IrCo [I41/amd] by PET-OMat-S (machine-learned potential) -> elastic stiffness constant C44 185.1 GPa, Voigt-Reuss-Hill Poisson ratio ν_VRH 0.181, isotropic aggregate VP 4.779 km/s, polycrystalline shear wave velocity 2.983 km/s, Debye characteristic temperature from elastic data 420.9 K